Simulation summary

Al1 N2 Sc1 (#123), (110)-oriented surface, thickness t = 6.4 Å by r2SCAN+D3(BJ)-ATM -> electron affinity 1.94 eV
CdI2-type SnSe2, 2D form, number of layers: 3 by r2SCAN+D3(BJ) -> electron affinity 5.31 eV [lab value: SnSe2 (P-3m1): electron affinity 5.18 eV (n-type)]
Al2 Ga1 In2 P5 (#160), (11-20)-oriented surface, thickness t = 6.0 Å by LAK -> electron affinity 4.68 eV
N2 Si1 Zn1 (#160), (11-20)-oriented surface, thickness t = 7.7 Å by PBEsol+D3(BJ) -> electron affinity 4.31 eV
Hg1 Se1 (#154), (10-10)-oriented surface, thickness t = 4.9 Å by HSE06@PBE -> electron affinity 4.24 eV
Bi2 In1 S2 Sb1 Te4, 2D form by HSE (remark: doubtful) -> electron affinity 4.29 eV
BiCuSeO (P4/nmm), (100) surface, 4.0 Å film by GGA-PBE -> electron affinity 3.49 eV
wurtzite AlN (P63mc), (10-10) surface, 10.8 Å film by GGA-PBE -> electron affinity 3.01 eV [lab value: AlN (wurtzite, P63mc): electron affinity 1.9 eV (298 K)]